Simulation summary

Calculations on the band of the symmetric Si-C stretch of CH3 bonded to Si (one mode per cell) at the reacting site after the step SiMe3(NMe2) → SiMe3* + NMe2* on bare GaAs(110) (1.4 nm² cell) with PBEsol (remark: the product may have lower forms) yield a ⟨d⟩ of the stretching bonds of 1.870 Å.
Calculations on Nb on Al's site in α-Al2O3 in R-3c (net spin 2 μB at charge 0 and 3 μB at charge -1) with HISS (remark: such values missed their lab check) yield a Franck–Condon relaxation energy in charge state 0 after a vertical transition from charge state -1 of 1.16 eV, a HR factor, q = 0, starting at the q = -1 geometry of 13, a ħΩ (charge 0, 0/-1 configuration coordinate) of 80 meV, a Franck–Condon relaxation energy in charge state -1 after a vertical transition from charge state 0 of 1.14 eV, a HR factor, q = -1, starting at the q = 0 geometry of 13 and a ħΩ (charge -1, 0/-1 configuration coordinate) of 78 meV.
Calculations on the SiH3OCH3 adsorbate on the Si termination of HfSi(210) (axis convention b < c < a) with optB88-vdW//rev-vdW-DF2 (remark: the same calculation in rev-vdW-DF2 missed its lab check) yield a surface binding energy of the adsorbate, Eb (negative if bound) of -1.64 eV and a formation energy relative to CH4(g), H2O(g), SiH4(g) and H2(g) of -1.23 eV.
With r2SCAN, we obtain for interstitial O in amorphous Ga-Zn oxide (Ga:Zn = 5:1) (at a site where it rests at charge 0 as a peroxide ion, with O bonded to Ga at 1.89 Å, and O bonded to Ga at 1.93 Å, Ga at 1.96 Å) (remark: a learned potential made the glass; not checked against measurements, and a related check on crystals missed; one site in one model) a (0/2-) level relative to the valence band maximum of 0.88 eV.
With rev-vdW-DF2, we obtain for CH3CHI on Me-amd-precovered Ir(111) (2.5 Me-amd/nm²) (1.61 nm² cell, Me-amd: N,N'-dimethylacetamidinate) (remark: this method missed its lab check on clean surfaces) a ΔE_form with CH4, HI and H2 gases as the energy reference of 0.65 eV.
With HSE06-D3(BJ)//r2SCAN+rVV10, we obtain for the reaction Sn(Me2amd)2* + 2 F* → Sn vacancy + SnF2(Me2amd)2(g) (Me2amd = N,N'-dimethylacetamidinate) at a top Sn atom (originally bonded to 6 F) on (001) facet of SnF4 (1.65 nm² supercell) (remark: not checked against measurements) a desorption energy (E_des) of the etch product of 4.23 eV.
With r2SCAN+rVV10//rev-vdW-DF2, we obtain for bond cleavage in SiH(CH3)3* to yield Si(CH3)3* and H* on Mo(110) with an acetylacetonate adlayer of 2.3 ligands nm⁻² (1.75 nm² cell, acac: acetylacetonate) (remark: the same calculation in rev-vdW-DF2 missed its lab check on clean surfaces' barriers; the layer has a lower arrangement that the search missed) an intrinsic activation energy of the surface step, from the adsorbed reactant of 0.43 eV and an ETS − E(gas-phase reactant) of -0.04 eV.
Calculations on InGaZnO4 (R3m) with V on 11.1% of the Zn sites (1.4×10²¹ cm⁻³) (crystal with Ga and Zn in separate layers, periodic array of neutral dopants, at the undoped r2SCAN lattice, no spin-orbit coupling) with LAK on r2SCAN geometries (remark: not checked against measurements) yield a mean energy of the second-lowest majority-spin vanadium d level in the conduction band above the valence band maximum of 5.63 eV, a bottom of the second-lowest majority-spin vanadium d level in the conduction band above the valence band edge of 5.33 eV, a top of the second-lowest spin-majority V d sub-band lying in the conduction band relative to the valence band maximum of 5.77 eV, a filling of the second-lowest majority-channel V d resonance in the conduction band of 0.0 % and a V site projection of the second-lowest spin-majority V d-derived conduction-band state of 45 %.
With r2SCAN ΔSCF on r2SCAN+rVV10 geometries, we obtain for an O atom (in CH3O; bonded to C, and to 3 Zn of the surface) of the adsorbed product of the step OH* + MeOH → OMe* + H2O on hydroxyl-covered wurtzite-type ZnO(0001) bearing 5.6 bridge-bonded OH groups per square nanometer (coverage 0.92 × 10¹⁴ cm⁻²) (remark: the slab has an unscreened polarization field; the slab's own field lowers the top's lines by roughly 0.2 eV against the substrate's; the product may have lower forms) an O 1s binding energy (referenced to the vacuum level of the adsorbate-free surface, calibrated to one measured line) of 534.33 eV, a ΔEB(O 1s) relative to the substrate line of 1.06 eV and an O 1s CLS in the initial-state approximation, relative to the substrate peak of 0.30 eV.
Calculations on O trapped at a vacancy of P in MoP in P-6m2 (O next to 3 Mo, including the vacancy's formation, O taken from H2O with release of H2, removed P referred to the pure element) with RPBE on rescaled r2SCAN geometries (remark: not checked against measurements) yield a solution energy without ZPE correction of 3.29 eV and a ZPE-corrected solution energy (ZPE from r2SCAN) of 3.07 eV.
Calculations on the reaction Si(CH3)2(OC(CH3)(CHC(CH3)(O)))* → Si(CH3)(OC(CH3)(CHC(CH3)(O)))* + CH3* on Cu(111) with harmonic transition-state theory on r2SCAN+rVV10//rev-vdW-DF2 (remark: the same calculation in rev-vdW-DF2 missed its lab check on barriers) yield a 200 °C forward rate constant, log10(k/s⁻¹) of 1.4, a 300 °C forward rate constant, log10(k/s⁻¹) of 3.4, a 400 °C forward rate constant, log10(k/s⁻¹) of 4.9 and a log10 of the reverse rate coefficient in s⁻¹ per surface site at 300 °C, for unit coverages of the reacting species of 8.6.
With r2SCAN+rVV10, we obtain for zincblende ZnO with 8.33% La and 4.17% charge-compensating vacancies on the cation sublattice (zero pressure, one Zn42La4O48 SQS) a mean Bader net atomic charge on zinc of 1.27 e, a mean Bader net atomic charge on lanthanum of 2.11 e and a mean Bader net atomic charge on oxygen of -1.29 e.